Compound	System	Functional	Remark	Result
Si	defect pair of a substitutional gold atom and a hydrogen interstitial (Au_Si–H_i), charge 0, spin 1, about Cs symmetry, nucleus: Si with 3 Si at 2.33 to 2.35 Å and 1 Au at 2.48 Å, 2.48 Å from the atom with the most spin, mean of 2 alike	HSE06	the ground state is unsure; the isotropic part lacks core polarization	A_iso(²⁹Si) -61.9 MHz; ²⁹Si anisotropic hyperfine parameter b (with A∥ = a + 2b) -17.2 MHz
RhCl3 + N2O → RhOCl3 + N2 (O transfer, gas phase)	-	ωB97X-D3(BJ)	-	Rh-O distance (new bond, first product) 1.63 angstrom; MBO(Rh–O) for the new bond in the first product 1.68; Hirshfeld atomic charge of rhodium in product 1 0.65 e
inner-sphere complexation of [Fe(H2O)6]²⁺ with Cl⁻ in water to give [FeCl(H2O)5]⁺ and H2O	-	ωB97M-V/SMD//B3LYP-D4 with no outer waters	this method missed its lab check; the method's mean absolute error on like measurements is 8.1 log units	log₁₀ K_bind (25 °C) 7.8; standard reaction Gibbs energy at 25 °C -44.4 kJ/mol
amorphous HfO2 (6.7 F nm⁻²)	reaction Hf* + 4 F* + 4 SiI4(g) → Hf vacancy + HfI4(g) + 4 SiFI3(g) at a top Hf atom (originally bonded to 5 F and 1 O), in-plane supercell area: 1.19 nm2	HSE06-D3(BJ)//r2SCAN+rVV10	r2SCAN+rVV10 missed its lab check on which materials etch; one patch of a glass that a learned potential made; the surface is metastable, as it has a lower form	total reaction energy per atom removed 3.31 eV